Formula  System  Functional  Remark  Result
CHNH adsorbed on the (110) facet of Al3Ti with Al as the terminating layer  -  rev-vdW-DF2  -  shortest C–Al bond length between adsorbate and surface 1.94 Å; shortest C–Ti bond length between adsorbate and surface 2.44 Å; shortest N–Al bond length between adsorbate and surface 1.89 Å; shortest N–Ti bond length between adsorbate and surface 2.37 Å; intramolecular C–H bond length of the adsorbed species 1.10 Å; intramolecular C–N bond length of the adsorbed species 1.38 Å
cyclo[CCH2CHCHCHCHCH2CH] adsorbed on Al-terminated θ-CuAl2(001)  -  rev-vdW-DF2  -  shortest C–Al bond length between adsorbate and surface 2.02 Å; longest C–C bond in the adsorbed species 1.56 Å
CH3 adsorbed on Al-terminated RuAl(100) precovered with 7.4 CH3 per nm²  1.07 nm² cell  rev-vdW-DF2  the layer rearranges into a higher form than its reference, and a lower one may exist  shortest C–Al bond length between adsorbate and surface 2.00 Å; intramolecular C–H bond length of the adsorbed species 1.10 Å
ring-closed CCHCHCHCH adsorbed on the aluminum-terminated (110) face of Al3Ta  -  rev-vdW-DF2  -  shortest C–Al bond length between adsorbate and surface 1.99 Å; longest C–C bond in the adsorbed species 1.48 Å; intramolecular C–H bond length of the adsorbed species 1.09 Å
Al/Sc-terminated Al3Sc(111) with adsorbed CH3CHNCH3  -  rev-vdW-DF2  -  shortest C–Al bond length between adsorbate and surface 2.17 Å; shortest C–Sc bond length between adsorbate and surface 2.43 Å; shortest N–Al bond length between adsorbate and surface 1.95 Å; shortest N–Sc bond length between adsorbate and surface 2.20 Å; C–C bond distance in the adsorbate 1.53 Å; intramolecular C–N bond length of the adsorbed species 1.47 Å
Al/Ni-terminated NiAl(110) with adsorbed CH3  -  rev-vdW-DF2  -  shortest C–Al bond length between adsorbate and surface 2.17 Å; shortest C–Ni bond length between adsorbate and surface 2.27 Å; intramolecular C–H bond length of the adsorbed species 1.11 Å
AlEt3 adsorbed on amorphous Al2O3 with 7.2 F per nm²  associative (non-dissociative) adsorption at 0.90 nm⁻²  r²SCAN+rVV10  partly dissociated, with a bond stretched by over 18%; one small patch, and a learned potential made the glass; the surface is metastable, as it has a lower form; a bond of the surface opens  shortest bond from adsorbate C to surface Al 2.00 Å; shortest bond from adsorbate Al to surface F 1.82 Å; largest Al-C bond length change upon adsorption 0.459 Å
CH3C(C)CH2 on Al-terminated γ-TiAl(110)  -  rev-vdW-DF2  -  shortest C–Al bond length between adsorbate and surface 2.06 Å; shortest C–Ti bond length between adsorbate and surface 2.15 Å; longest C–C bond in the adsorbed species 1.50 Å; intramolecular C–H bond length of the adsorbed species 1.10 Å